First-principles data

r²SCAN+rVV10 predicts that Sc$_2$HoCs$_3$Te$_6$ [C2/m, monoclinic] has a volume of 36.4 Å³ per atom.
r²SCAN gives Ga$_3$Ir$_4$Mg [R$\bar{3}$m, rhombohedral] a modulus of rigidity (G) of 107 GPa, a Young's modulus E of 278 GPa, a Poisson's ratio σ of 0.30, a ρ of 15 g cm⁻³, a bulk modulus of 227 GPa and an elastic anisotropy index Aᵁ of 0.02.
r²SCAN shifted to the HSE06 gap gives Ca4BiO(PO4)3 [P21/m] a long-wavelength refractive index of 1.77, an optical dielectric constant of 3.12, an index of refraction at 589 nm of 1.79, a zero-frequency electronic birefringence Δn(0) of 0.042, a refractive-index anisotropy at 589 nm of 0.046 and an Abbe number (ν$_d$) of 48.
r²SCAN gives UB$_4$ [P4/mbm, tetragonal] a solar absorptivity of the opaque material of 47 %, a T$_{lum}$ (film thickness 10 nm) of 30 % and a ⟨ε$_2$^inter⟩ (800–2500 nm) of 41.
r²SCAN gives AlNb$_4$Ta$_5$ [C2/m, monoclinic] a real permittivity ε′ at 633 nm of -11 and an imaginary relative permittivity (2nk) at 633 nm of 21.
r²SCAN gives CuPtFe$_2$ [Cmmm, orthorhombic] an imaginary part of the interband dielectric function at 0.5 eV of 33, an imaginary part of the interband dielectric function at 0.75 eV of 31, an imaginary part of the interband dielectric function at 1 eV of 25, an imaginary part of the interband dielectric function at 1.25 eV of 27, an imaginary part of the interband dielectric function at 1.5 eV of 24 and an imaginary part of the interband dielectric function at 2 eV of 21.
r²SCAN predicts that PdCa$_2$BaO$_5$ [Immm, orthorhombic] has a minimum Pd–O interatomic distance of 1.95 Å, a minimum Ca–O interatomic distance of 2.30 Å and a minimum Ba–O interatomic distance of 2.89 Å.
r²SCAN gives Co$_5$NbSc$_2$Si$_2$ [P4/mbm, tetragonal] a ⟨V$_{Bader}$⟩(Sc) of 10.3 Å3, a ⟨V$_{Bader}$⟩(Nb) of 14.5 Å3, a ⟨V$_{Bader}$⟩(Co) of 15.1 Å3 and a ⟨V$_{Bader}$⟩(Si) of 12.8 Å3.